G0W0@r²SCAN (with r²SCAN's spin-orbit coupling added) predicts that orthorhombic Ge2Si (Pmma) has a calculated minimum direct band gap (G0W0+SOC) of 0.84 eV and a smallest vertical gap minus band gap by single-shot GW including spin-orbit effects of 0.01 eV.
G0W0@r²SCAN (with r²SCAN's spin-orbit coupling added) predicts that realgar (As4S4) has a calculated minimum direct band gap (G0W0+SOC) of 3.08 eV and a smallest vertical gap minus band gap by single-shot GW including spin-orbit effects of 0.13 eV.
G0W0@r²SCAN (with r²SCAN's spin-orbit coupling added) predicts that triclinic Ba5In3HfTa3O18 (P-1) has a calculated minimum direct band gap (G0W0+SOC) of 4.80 eV and a smallest vertical gap minus band gap by single-shot GW including spin-orbit effects of 0.17 eV.
G0W0@r²SCAN (with r²SCAN's spin-orbit coupling added) predicts that Ca2MgCdS4 (P2/m) has a calculated minimum direct band gap (G0W0+SOC) of 4.48 eV and a smallest vertical gap minus band gap by single-shot GW including spin-orbit effects of 0.10 eV.
G0W0@r²SCAN (with r²SCAN's spin-orbit coupling added) gives monoclinic Be2Si2AsP3 (C2) a calculated minimum direct band gap (G0W0+SOC) of 2.01 eV and a smallest vertical gap minus band gap by single-shot GW including spin-orbit effects of 0.11 eV.
G0W0@r²SCAN (with r²SCAN's spin-orbit coupling added) gives rhombohedral GeSe (R-3m) a calculated minimum direct band gap (G0W0+SOC) of 1.79 eV and a smallest vertical gap minus band gap by single-shot GW including spin-orbit effects of 0.76 eV.
G0W0@r²SCAN (with r²SCAN's spin-orbit coupling added) predicts that orthorhombic RbKLa2S4 (Pnma) has a calculated minimum direct band gap (G0W0+SOC) of 4.12 eV and a smallest vertical gap minus band gap by single-shot GW including spin-orbit effects of 0.01 eV.
G0W0@r²SCAN (with r²SCAN's spin-orbit coupling added) predicts that cubic LiBiSe2 (Fd-3m) has a calculated minimum direct band gap (G0W0+SOC) of 1.81 eV and a smallest vertical gap minus band gap by single-shot GW including spin-orbit effects of 0.27 eV.
G0W0@r²SCAN (with r²SCAN's spin-orbit coupling added) gives monoclinic GaSi4C4N (C2) a calculated minimum direct band gap (G0W0+SOC) of 2.80 eV and a smallest vertical gap minus band gap by single-shot GW including spin-orbit effects of 0.00 eV.
G0W0@r²SCAN (with r²SCAN's spin-orbit coupling added) gives cubic Li3Ga3As4O12 (I-43d) a calculated minimum direct band gap (G0W0+SOC) of 6.89 eV and a smallest vertical gap minus band gap by single-shot GW including spin-orbit effects of 0.03 eV.
G0W0@r²SCAN (with r²SCAN's spin-orbit coupling added) gives hexagonal Cs4Nb4Mo3O14 (P-6) a calculated minimum direct band gap (G0W0+SOC) of 2.30 eV and a smallest vertical gap minus band gap by single-shot GW including spin-orbit effects of 0.45 eV.
G0W0@r²SCAN (with r²SCAN's spin-orbit coupling added) gives monoclinic LiAlGeSiN4 (Pc) a calculated minimum direct band gap (G0W0+SOC) of 5.90 eV and a smallest vertical gap minus band gap by single-shot GW including spin-orbit effects of 0.28 eV.
G0W0@r²SCAN (with r²SCAN's spin-orbit coupling added) gives kotoite-type Cd3(BO3)2 a calculated minimum direct band gap (G0W0+SOC) of 3.84 eV and a smallest vertical gap minus band gap by single-shot GW including spin-orbit effects of 0.00 eV.
G0W0@r²SCAN (with r²SCAN's spin-orbit coupling added) gives ZnBe2N2 (P-3m1) a calculated minimum direct band gap (G0W0+SOC) of 5.39 eV and a smallest vertical gap minus band gap by single-shot GW including spin-orbit effects of 0.33 eV.
G0W0@r²SCAN (with r²SCAN's spin-orbit coupling added) gives orthorhombic Cs2Se2 (Pbam) a calculated minimum direct band gap (G0W0+SOC) of 3.24 eV and a smallest vertical gap minus band gap by single-shot GW including spin-orbit effects of 0.07 eV.
G0W0@r²SCAN (with r²SCAN's spin-orbit coupling added) gives orthorhombic PbSnO3 (Imma) a calculated minimum direct band gap (G0W0+SOC) of 3.86 eV and a smallest vertical gap minus band gap by single-shot GW including spin-orbit effects of 0.71 eV.
G0W0@r²SCAN (with r²SCAN's spin-orbit coupling added) gives Lu4Zr3O10SCl2 (Pm) a calculated minimum direct band gap (G0W0+SOC) of 5.18 eV and a smallest vertical gap minus band gap by single-shot GW including spin-orbit effects of 0.00 eV.
G0W0@r²SCAN (with r²SCAN's spin-orbit coupling added) predicts that orthorhombic BaVO3Cl (Pnma) has a calculated minimum direct band gap (G0W0+SOC) of 4.73 eV and a smallest vertical gap minus band gap by single-shot GW including spin-orbit effects of 0.06 eV.
G0W0@r²SCAN (with r²SCAN's spin-orbit coupling added) predicts that SrCdS2 (R-3m) has a calculated minimum direct band gap (G0W0+SOC) of 3.63 eV and a smallest vertical gap minus band gap by single-shot GW including spin-orbit effects of 0.09 eV.
G0W0@r²SCAN (with r²SCAN's spin-orbit coupling added) gives monoclinic Sc2GaAlTe6 (P2_1/m) a calculated minimum direct band gap (G0W0+SOC) of 1.72 eV and a smallest vertical gap minus band gap by single-shot GW including spin-orbit effects of 0.00 eV.
G0W0@r²SCAN (with r²SCAN's spin-orbit coupling added) gives Na3La(O2)3 (P1) a calculated minimum direct band gap (G0W0+SOC) of 6.45 eV and a smallest vertical gap minus band gap by single-shot GW including spin-orbit effects of 0.02 eV.
G0W0@r²SCAN (with r²SCAN's spin-orbit coupling added) predicts that HfSnO4 (Cmmm) has a calculated minimum direct band gap (G0W0+SOC) of 4.66 eV and a smallest vertical gap minus band gap by single-shot GW including spin-orbit effects of 0.00 eV.
G0W0@r²SCAN (with r²SCAN's spin-orbit coupling added) gives monoclinic Na2ZrO3 (C2/c) a calculated minimum direct band gap (G0W0+SOC) of 7.21 eV and a smallest vertical gap minus band gap by single-shot GW including spin-orbit effects of 0.08 eV.
G0W0@r²SCAN (with r²SCAN's spin-orbit coupling added) predicts that Li2MgSn2Se4 (R3m) has a calculated minimum direct band gap (G0W0+SOC) of 1.00 eV and a smallest vertical gap minus band gap by single-shot GW including spin-orbit effects of 0.00 eV.
G0W0@r²SCAN (with r²SCAN's spin-orbit coupling added) predicts that cubic Y3Bi5O12 (I-43m) has a calculated minimum direct band gap (G0W0+SOC) of 4.25 eV and a smallest vertical gap minus band gap by single-shot GW including spin-orbit effects of 0.00 eV.
G0W0@r²SCAN (with r²SCAN's spin-orbit coupling added) predicts that cubic TlSrHfSbO6 (F-43m) has a calculated minimum direct band gap (G0W0+SOC) of 4.24 eV and a smallest vertical gap minus band gap by single-shot GW including spin-orbit effects of 0.00 eV.
G0W0@r²SCAN (with r²SCAN's spin-orbit coupling added) gives tetragonal La2YO3TeI (P4/nmm) a calculated minimum direct band gap (G0W0+SOC) of 3.65 eV and a smallest vertical gap minus band gap by single-shot GW including spin-orbit effects of 0.31 eV.
G0W0@r²SCAN (with r²SCAN's spin-orbit coupling added) predicts that hexagonal In2GaN3 (P6_1) has a calculated minimum direct band gap (G0W0+SOC) of 1.29 eV and a smallest vertical gap minus band gap by single-shot GW including spin-orbit effects of 0.00 eV.
G0W0@r²SCAN (with r²SCAN's spin-orbit coupling added) gives Pb4SiS5 (P1) a calculated minimum direct band gap (G0W0+SOC) of 1.50 eV and a smallest vertical gap minus band gap by single-shot GW including spin-orbit effects of 0.29 eV.
G0W0@r²SCAN (with r²SCAN's spin-orbit coupling added) gives monoclinic Cd7(BO3)4 (P2_1/c) a calculated minimum direct band gap (G0W0+SOC) of 3.00 eV and a smallest vertical gap minus band gap by single-shot GW including spin-orbit effects of 0.17 eV.
G0W0@r²SCAN (with r²SCAN's spin-orbit coupling added) gives monoclinic Tl(SO4)F (C2/c) a calculated minimum direct band gap (G0W0+SOC) of 4.56 eV and a smallest vertical gap minus band gap by single-shot GW including spin-orbit effects of 0.00 eV.
G0W0@r²SCAN (with r²SCAN's spin-orbit coupling added) gives Li6AcSb3 (Immm) a calculated minimum direct band gap (G0W0+SOC) of 1.36 eV and a smallest vertical gap minus band gap by single-shot GW including spin-orbit effects of 0.16 eV.